formula, symmetry, system, method, remark, ΔE_sub [eV]
HfCoNiSi2, I-4m2, "Ga substituting for Si, 1 in 10", PBEsol, -, 1.10
2H-MoS2, P63/mmc, "Cl substituting for S, under +1.5% of biaxial strain in the (0001) plane, 1 in 16", LDA, doubtful: it includes the strain energy of another functional's geometry, 1.09
orthorhombic ordered Mg0.25Zn0.75Te, Pmm2, "Cd-for-Zn substitution (CdZn) (site 2 of 2), substitution level 1/12", r2SCAN, -, 0.05
hexagonal SeTeW, P-6m2, "P-for-Se substitution (PSe), substitution level 1/8", MACE-MPA-0 (machine-learned potential), doubtful: it includes the strain energy of another functional's geometry, 0.98
trigonal AlAsInP, P3m1, "Si-for-As substitution (SiAs), substitution level 1/9", PBE+D3(BJ), doubtful: it includes the strain energy of another functional's geometry, 1.40
6H-SiC, P63mc, "Ga substituting for Si (site 3 of 3), 1 in 24", PET-OMAD-S+D3(BJ) (machine-learned potential), -, 2.35
rhombohedral sodium lutetium sulfide (NaLuS2), R-3m, "Bi-for-S substitution (BiS), substitution level 1/14", r2SCAN, -, 4.93
trigonal AlAsGa2P2, P3m1, "Ge-for-P substitution (GeP) (next to 3 Al and 1 Ga), substitution level 1/8", PBE, -, 1.95
PdSi, P213, "Sn substituting for Si, 1 in 16", r2SCAN, -, 0.24
trigonal Cd3S2Se, P-3m1, "As-for-S substitution (AsS), substitution level 1/8", r2SCAN, -, 2.18
D022 VAl3, I4/mmm, "Si substituting for Al (site 2 of 2), 1 in 27", SevenNet-l3i5 (machine-learned potential), -, -0.12
trigonal Al2AsInSr, P3m1, "Sb-for-As substitution (SbAs), substitution level 1/6", optB86b-vdW, doubtful: it includes the strain energy of another functional's geometry, 0.43
monoclinic As2Ga3P, Cm, "Ge-for-As substitution (GeAs) (site 1 of 4), substitution level 1/8", PBE+D3(BJ), -, 1.14
Si2N2O, Cmc21, "Ga substituting for Si, 1 in 12", PBE, -, 4.09
tetragonal CuMnSb, I-4m2, "Sn-for-Sb substitution (SnSb), substitution level 1/8", PBEsol, -, -0.06
tetragonal ordered Ga0.75Al0.25P, P-4m2, "As-for-P substitution (AsP) (next to 4 Ga), substitution level 1/16", PBEsol, -, 0.23